A substitutional Cl impurity at the S site (next to 2 Ta and 1 V) in orthorhombic Ta2MoVS8 (tantalum molybdenum vanadium sulfide) (Pmm2) (6.25% Cl) was studied in HSE12s, where its maximum local spin moment equals 1.640 μB.

Within DFT (PBEsol), the (11-20) surface of KRuTeO6 (P312) (5.2 Å film) (remark: not the ground state) is found to have a maximum local spin moment of 0.403 μB.

cubic Laves phase PuAl2 was studied in DFT (r2SCAN), where its maximum local spin moment equals 5.188 μB.

Within DFT (r2SCAN), monoclinic CsCrP2S7 (C2) is found to have a maximum local spin moment of 2.846 μB.

monoclinic RbCrCl3 (rubidium chromium chloride) (C2/c) was studied in DFT (r2SCAN) (remark: not the ground state), where its maximum local spin moment equals 3.578 μB.

Within DFT-LDA, a neutral W vacancy (next to 6 S) in WSTe (P-6m2) (24-atom cell) is found to have a maximum local spin moment of 0.000 μB.

A substitutional Mn impurity at the Ti site in cubic Ti-Ni compound TiNi7 (Fm-3m) (1 in 4) was studied in HISS, where its maximum local spin moment equals 4.231 μB.

Sb substituting for Si (4-fold site) in PuPt2Si2 (Cmme) (1 in 12) was studied in DFT (PBEsol) (remark: not the ground state; doubtful: the result may have an error that comes from the set-up or the analysis), where its maximum local spin moment equals 4.954 μB.

cubic LiTl2FeF6 (lithium thallium iron fluoride) (Fm-3m) was studied in DFT (r2SCAN), where its maximum local spin moment equals 4.165 μB.

Within DFT (r2SCAN), tetragonal BaGd2PdO5 (barium gadolinium palladium oxide) (P4/mbm) is found to have a maximum local spin moment of 6.907 μB.

triclinic Ba2NiTe4O10Cl2 (P-1) was studied in DFT (r2SCAN), where its maximum local spin moment equals 1.646 μB.

Within HISS, the (100) surface of UNCl (P4/nmm) (3.8 Å film) is found to have a maximum local spin moment of 1.617 μB.

Within DD-r²SCANH, a substitutional F impurity at the O site (site 1 of 4) in triclinic K2PbO2 (potassium lead oxide) (P-1) (1 in 16) (remark: doubtful: the result may have an error that comes from the set-up or the analysis) is found to have a maximum local spin moment of 0.082 μB.

A substitutional Be impurity at the Si site in hexagonal SiO2 (P6322) (1 in 12) was studied in DFT (PBEsol) (remark: doubtful: the cell's symmetry or starting geometry may have kept it from a lower structure), where its maximum local spin moment equals 0.351 μB.

Within hybrid DFT (HSE06), an alpha-NaCoO2(11-20) slab (8.7 Å film) is found to have a maximum local spin moment of 2.919 μB.

Within DFT-LDA, a B2 ScCo(1 1 0) slab (13.0 Å film) is found to have a maximum local spin moment of 0.055 μB.